1. ordered Ga₀.₅Al₀.₅N (P3m1): r2SCAN meta-GGA ΔE_f -1.18 eV atom⁻¹
2. Na₂AuAs (Cmcm): DFT-LDA (remark: doubtful: it includes the strain energy of another functional's geometry) ΔE_f -0.46 eV atom⁻¹
3. NaZnSH (R-3m): rev-vdW-DF2 ΔE_f -0.71 eV atom⁻¹
4. AgSbSe₃ (Cmcm): PET-OMat-S (machine-learned potential) ΔE_f -0.05 eV atom⁻¹
5. ZrCuSn (P6₃/mmc): DFT (PBEsol) ΔE_f -0.44 eV atom⁻¹
6. Mg2Au4Se3S5 (P1): DFT (PBEsol) ΔE_f -0.42 eV atom⁻¹
7. VSiGe (P3₂12): LAK ΔE_f -0.17 eV atom⁻¹
8. ZnCdS2 (I-42d): optPBE-vdW ΔE_f -0.83 eV atom⁻¹